Simulation summary

cyclo[CH(SiI3)CHCHCHCH] adsorbed on Ni/Si-terminated NiSi(010) (axes b < a < c) by detailed balance with unit sticking on rev-vdW-DF2 (remark: this method missed its lab check on binding energies) -> common logarithm of the desorption rate coefficient k_des in s⁻¹ at 200 °C -6.5, common logarithm of the desorption rate coefficient k_des in s⁻¹ at 300 °C -1.8, common logarithm of the desorption rate coefficient k_des in s⁻¹ at 400 °C 1.4